Relaxed structures from a DFT study of BF3 adsorbed on bare wurtzite ZnO(10-10)

They can include metastable forms and reference structures, such as a clean host or a free molecule. Learned potentials proposed many of the starting structures, and made any amorphous part.

A slab (BF3O64Zn64), relaxed in r2SCAN+rVV10 with the first 64 atoms held:
132
Lattice="12.9027 0 0 0 10.3924 0 0 0 26" pbc="T T F"
O 1.611 1.972 5
O 4.837 1.972 5
O 8.062 1.972 5
O 11.288 1.972 5
O 1.611 7.168 5
O 4.837 7.168 5
O 8.062 7.168 5
O 11.288 7.168 5
Zn 1.607 0.163 5.344
Zn 4.833 0.163 5.344
Zn 8.059 0.163 5.344
Zn 11.284 0.163 5.344
Zn 1.607 5.359 5.344
Zn 4.833 5.359 5.344
Zn 8.059 5.359 5.344
Zn 11.284 5.359 5.344
Zn 3.224 2.578 5.815
Zn 6.45 2.578 5.815
Zn 9.675 2.578 5.815
Zn 12.901 2.578 5.815
Zn 3.224 7.774 5.815
Zn 6.45 7.774 5.815
Zn 9.675 7.774 5.815
Zn 12.901 7.774 5.815
O 3.22 4.541 5.964
O 6.446 4.541 5.964
O 9.671 4.541 5.964
O 12.897 4.541 5.964
O 3.22 9.737 5.964
O 6.446 9.737 5.964
O 9.671 9.737 5.964
O 12.897 9.737 5.964
O 0.003 1.941 7.765
O 3.228 1.941 7.765
O 6.454 1.941 7.765
O 9.68 1.941 7.765
O 0.003 7.137 7.765
O 3.228 7.137 7.765
O 6.454 7.137 7.765
O 9.68 7.137 7.765
Zn -0.001 5.179 7.878
Zn 3.225 5.179 7.878
Zn 6.45 5.179 7.878
Zn 9.676 5.179 7.878
Zn -0.001 10.376 7.878
Zn 3.225 10.376 7.878
Zn 6.45 10.376 7.878
Zn 9.676 10.376 7.878
Zn 1.616 2.556 8.675
Zn 4.841 2.556 8.675
Zn 8.067 2.556 8.675
Zn 11.293 2.556 8.675
Zn 1.616 7.752 8.675
Zn 4.841 7.752 8.675
Zn 8.067 7.752 8.675
Zn 11.293 7.752 8.675
O 1.612 4.53 8.758
O 4.838 4.53 8.758
O 8.064 4.53 8.758
O 11.289 4.53 8.758
O 1.612 9.726 8.758
O 4.838 9.726 8.758
O 8.064 9.726 8.758
O 11.289 9.726 8.758
O 1.612 1.94 10.557
O 4.826 1.936 10.561
O 8.068 1.935 10.561
O 11.315 1.937 10.569
Zn 1.611 5.159 10.636
Zn 4.848 5.157 10.639
Zn 8.065 5.153 10.641
Zn 11.287 5.153 10.641
O 1.613 7.136 10.564
O 4.843 7.134 10.562
O 8.063 7.129 10.56
O 11.291 7.132 10.564
Zn 1.611 10.368 10.622
Zn 4.833 10.357 10.635
Zn 8.06 10.354 10.637
Zn 11.293 10.357 10.636
Zn 6.447 2.577 11.441
Zn 9.689 2.574 11.442
Zn 9.675 7.78 11.445
Zn 0.024 2.601 11.48
Zn 3.211 2.613 11.454
O 6.454 4.535 11.547
O 9.677 4.532 11.544
O 3.228 4.569 11.544
Zn 3.231 7.753 11.45
Zn 6.454 7.78 11.451
Zn 12.901 7.758 11.453
O 3.207 9.718 11.545
O 6.445 9.738 11.542
O 9.677 9.738 11.534
O 0.001 4.558 11.551
O 0.017 9.723 11.551
O 3.228 1.958 13.326
Zn 3.306 0.025 13.406
Zn 12.808 0.018 13.422
O 6.452 1.943 13.354
O 9.688 1.943 13.357
O 0.02 1.953 13.372
O 0.018 7.139 13.384
O 3.221 7.142 13.38
O 6.45 7.133 13.359
O 9.669 7.125 13.35
Zn 0.029 5.138 13.51
Zn 3.208 5.143 13.505
Zn 6.454 5.166 13.497
Zn 9.676 5.16 13.492
Zn 6.457 10.373 13.492
Zn 9.653 10.371 13.483
Zn 4.835 2.76 13.982
Zn 8.068 2.752 13.979
Zn 11.303 2.76 13.993
Zn 1.621 7.902 14.016
Zn 4.848 7.934 14.017
Zn 8.065 7.944 13.987
Zn 11.28 7.913 14
Zn 1.636 2.648 14.26
O 1.62 4.513 14.322
O 4.838 4.574 14.307
O 8.065 4.563 14.312
O 11.294 4.577 14.305
O 11.266 9.733 14.257
O 1.606 9.799 14.318
O 4.838 9.755 14.281
O 8.057 9.756 14.312
F 1.86 1.258 15.77
B 1.621 10.198 15.757
F 0.403 9.96 16.331
F 2.654 9.561 16.394

A slab (BF3O64Zn64), relaxed in r2SCAN+rVV10 with the first 64 atoms held:
132
Lattice="12.9027 0 0 0 10.3924 0 0 0 26" pbc="T T F"
O 1.611 1.972 5
O 4.837 1.972 5
O 8.062 1.972 5
O 11.288 1.972 5
O 1.611 7.168 5
O 4.837 7.168 5
O 8.062 7.168 5
O 11.288 7.168 5
Zn 1.607 0.163 5.344
Zn 4.833 0.163 5.344
Zn 8.059 0.163 5.344
Zn 11.284 0.163 5.344
Zn 1.607 5.359 5.344
Zn 4.833 5.359 5.344
Zn 8.059 5.359 5.344
Zn 11.284 5.359 5.344
Zn 3.224 2.578 5.815
Zn 6.45 2.578 5.815
Zn 9.675 2.578 5.815
Zn 12.901 2.578 5.815
Zn 3.224 7.774 5.815
Zn 6.45 7.774 5.815
Zn 9.675 7.774 5.815
Zn 12.901 7.774 5.815
O 3.22 4.541 5.964
O 6.446 4.541 5.964
O 9.671 4.541 5.964
O 12.897 4.541 5.964
O 3.22 9.737 5.964
O 6.446 9.737 5.964
O 9.671 9.737 5.964
O 12.897 9.737 5.964
O 0.003 1.941 7.765
O 3.228 1.941 7.765
O 6.454 1.941 7.765
O 9.68 1.941 7.765
O 0.003 7.137 7.765
O 3.228 7.137 7.765
O 6.454 7.137 7.765
O 9.68 7.137 7.765
Zn -0.001 5.179 7.878
Zn 3.225 5.179 7.878
Zn 6.45 5.179 7.878
Zn 9.676 5.179 7.878
Zn -0.001 10.376 7.878
Zn 3.225 10.376 7.878
Zn 6.45 10.376 7.878
Zn 9.676 10.376 7.878
Zn 1.616 2.556 8.675
Zn 4.841 2.556 8.675
Zn 8.067 2.556 8.675
Zn 11.293 2.556 8.675
Zn 1.616 7.752 8.675
Zn 4.841 7.752 8.675
Zn 8.067 7.752 8.675
Zn 11.293 7.752 8.675
O 1.612 4.53 8.758
O 4.838 4.53 8.758
O 8.064 4.53 8.758
O 11.289 4.53 8.758
O 1.612 9.726 8.758
O 4.838 9.726 8.758
O 8.064 9.726 8.758
O 11.289 9.726 8.758
O 1.614 1.94 10.563
O 4.829 1.942 10.568
O 8.066 1.93 10.558
O 11.303 1.942 10.568
Zn 1.613 5.169 10.626
Zn 4.843 5.154 10.635
Zn 8.065 5.158 10.636
Zn 11.287 5.154 10.634
O 1.614 7.139 10.562
O 4.833 7.128 10.562
O 8.066 7.132 10.563
O 11.298 7.129 10.563
Zn 8.065 10.348 10.641
Zn 1.613 10.359 10.637
Zn 4.843 10.36 10.639
Zn 11.287 10.36 10.638
Zn 6.452 2.577 11.444
Zn 9.679 2.577 11.443
Zn 0.004 7.794 11.447
Zn 3.225 7.794 11.447
Zn 6.448 7.775 11.446
Zn 9.683 7.775 11.446
Zn 0.015 2.577 11.473
Zn 3.214 2.577 11.472
O 0.009 4.541 11.54
O 3.218 4.541 11.539
O 6.454 4.536 11.539
O 9.675 4.536 11.538
O 0 9.749 11.547
O 3.227 9.749 11.547
O 6.451 9.732 11.545
O 9.679 9.732 11.545
O 6.462 1.923 13.35
O 9.669 1.923 13.35
O 0.016 1.956 13.385
O 3.214 1.955 13.383
Zn 3.309 5.202 13.427
Zn 12.819 5.202 13.427
O 6.444 7.133 13.358
O 9.686 7.133 13.358
O 0.012 7.152 13.358
O 3.217 7.152 13.357
Zn 6.468 5.167 13.486
Zn 9.661 5.168 13.485
Zn 3.234 10.368 13.492
Zn 6.459 10.352 13.496
Zn 9.671 10.352 13.496
Zn 12.897 10.368 13.493
Zn 4.854 2.72 13.995
Zn 8.066 2.747 13.985
Zn 11.277 2.72 13.995
Zn 4.837 7.946 14.007
Zn 8.065 7.933 13.985
Zn 11.294 7.947 14.007
Zn 1.615 7.96 14.037
Zn 1.616 2.598 14.201
O 1.613 4.604 14.234
O 4.858 4.537 14.269
O 11.271 4.538 14.268
O 8.065 4.557 14.318
O 8.065 9.744 14.316
O 1.614 9.784 14.31
O 4.841 9.763 14.311
O 11.29 9.764 14.311
B 1.617 4.734 15.708
F 1.636 3.315 16.14
F 2.748 5.374 16.148
F 0.473 5.344 16.158
